{"formula": "tetragonal ScZrTaO6", "sg": "P4_2nm", "case": "(001) plane strained biaxially by +1.2%", "xc": "DFT-HSE06", "lowest optical phonon at the zone centre (negative if imaginary) [cm⁻¹]": 63.63}
{"formula": "orthorhombic RuIr5", "sg": "Cmmm", "case": "(001) plane strained biaxially by +1%", "xc": "SevenNet-l3i5 (machine-learned potential)", "lowest optical phonon at the zone centre (negative if imaginary) [cm⁻¹]": 82.53}
{"formula": "orthorhombic SrYAgSe3", "sg": "Cmcm", "xc": "DFT-r2SCAN", "lowest optical phonon at the zone centre (negative if imaginary) [cm⁻¹]": 40.81, "mean electronic relative permittivity": 6.541, "long-wavelength refractive index (mean over directions)": 2.558}
{"formula": "chalcopyrite ZnSnAs2", "case": "(001) plane strained biaxially by +1%", "xc": "PET-MAD-S 1.6 (machine-learned potential)", "lowest optical phonon at the zone centre (negative if imaginary) [cm⁻¹]": 72.44}
{"formula": "Ga2AlBSb4", "sg": "P3m1", "case": "+1% biaxial strain in the (0001) plane", "xc": "DFT-PBEsol", "lowest optical phonon at the zone centre (negative if imaginary) [cm⁻¹]": 36.07}
{"formula": "tetragonal Lu2CrO6", "sg": "I-42m", "case": "under +4.5% shear between [110] and [001]", "xc": "DFT-r2SCAN", "lowest optical phonon at the zone centre (negative if imaginary) [cm⁻¹]": 72.18, "mean electronic relative permittivity": 4.298, "long-wavelength refractive index (mean over directions)": 2.073}
{"formula": "hexagonal Co3N", "case": "-0.75% uniaxial deformation along [0001]", "xc": "MACE-MPA-0 (machine-learned potential)", "lowest optical phonon at the zone centre (negative if imaginary) [cm⁻¹]": 107.6}
{"formula": "hexagonal NiSn", "sg": "P6_3/mmc", "case": "same cell size and shape as PtSn", "xc": "PET-OMat-S (machine-learned potential)", "lowest optical phonon at the zone centre (negative if imaginary) [cm⁻¹]": 84.19}
{"formula": "vacancy-ordered double perovskite Rb2PdBr6", "xc": "DFT-PBEsol", "lowest optical phonon at the zone centre (negative if imaginary) [cm⁻¹]": 21.95}
{"formula": "orthorhombic ordered In0.25Ga0.75P0.5Sb0.5", "sg": "Amm2", "xc": "DFT-r2SCAN", "lowest optical phonon at the zone centre (negative if imaginary) [cm⁻¹]": 48.98}
{"formula": "rhombohedral GaAlNP", "sg": "R3m", "case": "under 2 GPa pressure", "xc": "DFT-r2SCAN", "lowest optical phonon at the zone centre (negative if imaginary) [cm⁻¹]": 119.5}
{"formula": "tetragonal Ba3AlO4F", "sg": "I4/mcm", "xc": "DFT-r2SCAN", "lowest optical phonon at the zone centre (negative if imaginary) [cm⁻¹]": 35.62}
{"formula": "orthorhombic ordered Ba0.75Ca0.25O", "sg": "Cmmm", "xc": "DFT-r2SCAN", "lowest optical phonon at the zone centre (negative if imaginary) [cm⁻¹]": -92.66, "mean electronic relative permittivity": 3.864, "long-wavelength refractive index (mean over directions)": 1.966}
{"formula": "CsMgBeBr5", "sg": "P1", "xc": "DFT-r2SCAN", "lowest optical phonon at the zone centre (negative if imaginary) [cm⁻¹]": 32.02}
{"formula": "orthorhombic La2GaSi2", "sg": "Immm", "xc": "PET-MAD-S 1.6 (machine-learned potential)", "lowest optical phonon at the zone centre (negative if imaginary) [cm⁻¹]": 79.43}
{"formula": "cubic KBaSb", "sg": "F-43m", "xc": "WC", "lowest optical phonon at the zone centre (negative if imaginary) [cm⁻¹]": 94.61}
{"formula": "monoclinic Ca2Sc3GaTe8", "sg": "Pm", "case": "same cell size and shape as Ca2Al3GaTe8", "xc": "DFT-r2SCAN", "lowest optical phonon at the zone centre (negative if imaginary) [cm⁻¹]": -30.42, "mean electronic relative permittivity": 8.274, "long-wavelength refractive index (mean over directions)": 2.877}
{"formula": "rhombohedral ordered Cd0.4Zn0.6S0.2Se0.8", "sg": "R3m", "case": "(11-20) plane strained biaxially by -1.5%", "xc": "DFT-HSE06", "lowest optical phonon at the zone centre (negative if imaginary) [cm⁻¹]": 28.69}
{"formula": "orthorhombic Au3Cu5", "sg": "Cmmm", "case": "under 6 GPa pressure", "xc": "DFT-r2SCAN", "lowest optical phonon at the zone centre (negative if imaginary) [cm⁻¹]": 64.60}
{"formula": "tetragonal BaNi2Pb2O7", "sg": "I4/mmm", "xc": "DFT-r2SCAN", "remark": "not the ground state", "lowest optical phonon at the zone centre (negative if imaginary) [cm⁻¹]": 66.95}
{"formula": "Al5AsSb4", "sg": "R3m", "xc": "DFT-r2SCAN", "lowest optical phonon at the zone centre (negative if imaginary) [cm⁻¹]": 40.77, "mean lattice thermal conductivity at 300 K [W/(m K)]": 37.36, "lattice thermal conductivity across the c axis at 300 K [W/(m K)]": 41.91, "mean lattice thermal conductivity at 300 K with a single isotope of each element [W/(m K)]": 38.34}
{"formula": "MgSn3O4", "sg": "Cmcm", "xc": "DFT-PBEsol", "lowest optical phonon at the zone centre (negative if imaginary) [cm⁻¹]": -118.3}
{"formula": "trigonal La3LuO6", "sg": "P3m1", "xc": "DFT-PBEsol", "lowest optical phonon at the zone centre (negative if imaginary) [cm⁻¹]": 59.09}
{"formula": "orthorhombic ordered In0.5Ga0.5BP2", "sg": "Amm2", "xc": "BEEF-vdW", "lowest optical phonon at the zone centre (negative if imaginary) [cm⁻¹]": 60.79}
{"formula": "rhombohedral BeCd2Zn5S8", "sg": "R3m", "xc": "DFT-PBEsol", "lowest optical phonon at the zone centre (negative if imaginary) [cm⁻¹]": 27.38, "mean electronic relative permittivity": 6.119, "mean lattice thermal conductivity at 300 K [W/(m K)]": 7.941, "lattice thermal conductivity across the c axis at 300 K [W/(m K)]": 8.978, "lattice thermal conductivity along the c axis at 300 K [W/(m K)]": 5.868, "mean lattice thermal conductivity at 300 K with a single isotope of each element [W/(m K)]": 8.368}
{"formula": "rhombohedral CdPbF6", "sg": "R-3", "case": "(0001) plane strained biaxially by +3%", "xc": "DFT-r2SCAN", "lowest optical phonon at the zone centre (negative if imaginary) [cm⁻¹]": 98.06}
{"formula": "Nb3CuAu2Zn6", "sg": "Cmmm", "case": "-1.2% uniaxial strain along [010]", "xc": "CHGNet 0.3.0 (machine-learned potential)", "lowest optical phonon at the zone centre (negative if imaginary) [cm⁻¹]": 33.79}
{"formula": "monoclinic Rb4HCl2Br", "sg": "P2/m", "xc": "PET-OMAD-S (machine-learned potential)", "lowest optical phonon at the zone centre (negative if imaginary) [cm⁻¹]": 33.84}
{"formula": "cubic MgZnIn", "sg": "F-43m", "xc": "DFT-r2SCAN", "lowest optical phonon at the zone centre (negative if imaginary) [cm⁻¹]": 145.3, "electron-phonon coupling constant λ": 0.314, "electrons' mean free path at 300 K [nm]": 19.31}
{"formula": "SnSi5", "sg": "I-4m2", "xc": "DFT-r2SCAN", "lowest optical phonon at the zone centre (negative if imaginary) [cm⁻¹]": 92.94, "mean lattice thermal conductivity at 300 K [W/(m K)]": 47.27, "lattice thermal conductivity across the c axis at 300 K [W/(m K)]": 54.96, "mean lattice thermal conductivity at 300 K with a single isotope of each element [W/(m K)]": 51.79}
{"formula": "TiPtZnIn", "sg": "F-43m", "case": "on the lattice of TiNiZnIn", "xc": "DFT-HSE06", "lowest optical phonon at the zone centre (negative if imaginary) [cm⁻¹]": 127.4}
{"formula": "tetragonal LuOsSi3", "sg": "I4mm", "case": "same cell size and shape as LaOsSi3", "xc": "DFT-r2SCAN", "lowest optical phonon at the zone centre (negative if imaginary) [cm⁻¹]": 55.05}